Calculated properties

Q: What does r²SCAN+rVV10 give for SiMe2Cl2 adsorbed on bare Ge(100), with buckled dimers (p(2×2)) (molecular adsorbate, areal density 0.78 nm⁻²) (remark: at best metastable, as a reacted form is lower in r2SCAN+rVV10)?
A: The minimum Cl-Ge distance between adsorbate Cl and surface Ge is 2.81 angstrom and the maximum change in Si–Cl bond length upon adsorption is 0.047 angstrom.